According to r²SCAN+rVV10, Ra6Po5 (space group C2/m) has a computed direct band gap of 0.21 eV, a computed Eg^SOC of 0.12 eV and a computed minimum direct band gap with spin-orbit coupling of 0.19 eV.
According to HSE06, C30H36B2O4 (space group P-1) has a computed direct band gap of 4.03 eV and a computed Eg^SOC of 3.94 eV.
At the HSE06 level, ZnCaCs2F6 (space group P-3m1) shows a computed direct band gap of 7.38 eV and a computed Eg^SOC of 7.37 eV.
According to HSE06, Co2SrN2 (space group Ibam) has a computed direct band gap of 1.54 eV.